* PdPt2 (Immm, #71): DFT (PBEsol) average DOS within approximately ±0.2 eV of the Fermi level 1.839 states/eV per atom, average electron speed at the Fermi level 3.264 10⁵ m/s
* MgZnSn2H6 (Amm2), on the lattice of MgCuSn2H6: rev-vdW-DF2 average DOS within approximately ±0.2 eV of the Fermi level 0.302 states/eV per atom
* SrPb3 (Pm-3m, #221), +3% (111) biaxial strain: DFT (r2SCAN) average DOS within approximately ±0.2 eV of the Fermi level 0.347 states/eV per atom, strain energy 12.20 meV per atom, half-trace of the in-plane stress tensor (compression negative) 1.905 GPa
* PdRuCo8 (P2/m, #10): DFT (PBEsol) average DOS within approximately ±0.2 eV of the Fermi level 1.244 states/eV per atom, spin polarisation near the Fermi level -42.04 %, largest local magnetic moment (spin contribution) 1.775 μ_B
* CuGaAl (Fmmm, #69), +3% (001) biaxial strain: PBEsol+SOC average DOS within approximately ±0.2 eV of the Fermi level 0.356 states/eV per atom
* InGa2AlSe6 (R3, #146): revTPSS (remark: doubtful) average DOS within approximately ±0.2 eV of the Fermi level 0.008 states/eV per atom
* MgZrRuGa (F-43m, #216): DFT (PBE) average DOS within approximately ±0.2 eV of the Fermi level 0.608 states/eV per atom, average electron speed at the Fermi level 4.445 10⁵ m/s
* ordered Ta0.5Nb0.5N (Pmm2, #25): DFT (PBEsol) average DOS within approximately ±0.2 eV of the Fermi level 0.067 states/eV per atom
* Zr3Ag3Hg2 (Pmm2), at 2 GPa: DFT (PBEsol) average DOS within approximately ±0.2 eV of the Fermi level 0.615 states/eV per atom
* NbTiN2 (P4/mmm): DFT (LDA) average DOS within approximately ±0.2 eV of the Fermi level 0.444 states/eV per atom, average electron speed at the Fermi level 8.129 10⁵ m/s
* Co2NiSi6 (Immm, #71), at 15 gigapascals: DFT (LDA) average DOS within approximately ±0.2 eV of the Fermi level 0.199 states/eV per atom
* MoReP2Br2 (P-6m2, #187): DFT (LDA) average DOS within approximately ±0.2 eV of the Fermi level 0.636 states/eV per atom
* L12 ScGa3: DFT (PBE) average DOS within approximately ±0.2 eV of the Fermi level 0.420 states/eV per atom, average electron speed at the Fermi level 6.992 10⁵ m/s, VRH shear modulus G 35.93 GPa, Young's modulus (Voigt–Reuss–Hill average) 92.62 GPa, second-order elastic constant C11 125.8 GPa, second-order elastic constant C12 46.77 GPa
* Ga2NP (P3m1, #156), at 5 gigapascals: PBE+D3(BJ) average DOS within approximately ±0.2 eV of the Fermi level 0.077 states/eV per atom
* L10 TiGa (P4/mmm), +1.2% uniaxial strain along [001]: DFT (r2SCAN) average DOS within approximately ±0.2 eV of the Fermi level 0.610 states/eV per atom, average electron speed at the Fermi level 4.730 10⁵ m/s, strain energy 0.795 meV per atom, uniaxial stress (tension positive) 1.744 GPa
* Ag2NiGeO4 (Pmm2), -2% biaxial strain in the (001) plane: DFT (PBEsol) average DOS within approximately ±0.2 eV of the Fermi level 0.307 states/eV per atom, spin polarisation near the Fermi level 24.42 %, largest local magnetic moment (spin contribution) 0.478 μ_B, strain energy 7.983 meV per atom, half-trace of the in-plane stress tensor (compression negative) -5.477 GPa
* Co3NiSi4 (R3, #146), +2% (11-20) biaxial strain, out-of-plane dimension fixed: DFT (PBEsol) average DOS within approximately ±0.2 eV of the Fermi level 0.407 states/eV per atom, half-trace of the in-plane stress tensor (compression negative) 9.748 GPa
* B2 ScAg: DFT (PBE) average DOS within approximately ±0.2 eV of the Fermi level 0.826 states/eV per atom, average electron speed at the Fermi level 4.464 10⁵ m/s
* diamond cubic Sn: PBE+D3(BJ) average DOS within approximately ±0.2 eV of the Fermi level 0.066 states/eV per atom, VRH shear modulus G 20.70 GPa, Young's modulus (Voigt–Reuss–Hill average) 52.88 GPa, second-order elastic constant C11 58.90 GPa, second-order elastic constant C12 29.92 GPa, second-order elastic constant C44 26.29 GPa; vs lab value: C11 = 69 GPa (gray tin, 300 K), C12 = 29.3 GPa (gray tin, 300 K), C44 = 36 GPa (gray tin (α), single crystal); Sn (I41/amd): Young's modulus = 55 GPa (298 K); Sn (tetragonal, I41/amd): shear modulus = 18 GPa (298 K)
* HfVRe (Imma): DFT (PBEsol) average DOS within approximately ±0.2 eV of the Fermi level 0.510 states/eV per atom
* orthorhombic PtSi, uniaxial strain ∥ [010]: +2%, transverse dimensions constant: revPBE average DOS within approximately ±0.2 eV of the Fermi level 0.229 states/eV per atom
* RuWN2 (R-3m, #166): DFT (r2SCAN) average DOS within approximately ±0.2 eV of the Fermi level 0.622 states/eV per atom, average electron speed at the Fermi level 5.279 10⁵ m/s
* InSn (P63/mmc), -0.5% biaxial strain in the (11-20) plane: PBE+D3(BJ) (remark: doubtful) average DOS within approximately ±0.2 eV of the Fermi level 0.563 states/eV per atom, average electron speed at the Fermi level 10.60 10⁵ m/s
* PdPtCo2O4 (C2/m, #12): DFT (PBEsol) average DOS within approximately ±0.2 eV of the Fermi level 0.192 states/eV per atom
* RbSr3AsSe2 (P4/mmm, #123), -3% (001) biaxial strain, out-of-plane dimension fixed: AM05 average DOS within approximately ±0.2 eV of the Fermi level 0.234 states/eV per atom, strain energy 16.49 meV per atom, half-trace of the in-plane stress tensor (compression negative) -2.573 GPa
* TaRuCuCo (Pmmm), at 7.5 GPa: vdW-DF-cx average DOS within approximately ±0.2 eV of the Fermi level 0.937 states/eV per atom, average electron speed at the Fermi level 2.366 10⁵ m/s, spin polarisation near the Fermi level -21.83 %, largest local magnetic moment (spin contribution) 0.213 μ_B
* KTiS2 (R-3m, #166), +3% (11-20) biaxial strain: DFT (PBEsol) average DOS within approximately ±0.2 eV of the Fermi level 0.500 states/eV per atom, average electron speed at the Fermi level 1.898 10⁵ m/s, spin polarisation near the Fermi level 55.02 %, largest local magnetic moment (spin contribution) 0.646 μ_B
* L12 Ag3In, at 5 gigapascals: DFT (LDA) (remark: doubtful) average DOS within approximately ±0.2 eV of the Fermi level 0.283 states/eV per atom
* CuSe (F-43m, #216): WC average DOS within approximately ±0.2 eV of the Fermi level 0.778 states/eV per atom, average electron speed at the Fermi level 5.463 10⁵ m/s
* Pt3PdSi4 (Pm, #6), -2.4% (001) biaxial strain, out-of-plane dimension fixed: DFT (PBE) average DOS within approximately ±0.2 eV of the Fermi level 0.238 states/eV per atom, half-trace of the in-plane stress tensor (compression negative) -10.15 GPa
* Ni2CuSn (F-43m, #216): DFT (LDA) average DOS within approximately ±0.2 eV of the Fermi level 0.522 states/eV per atom, average electron speed at the Fermi level 6.453 10⁵ m/s
* CuO, sheet: DFT (PBEsol) (remark: doubtful) average DOS within approximately ±0.2 eV of the Fermi level 0.576 states/eV per atom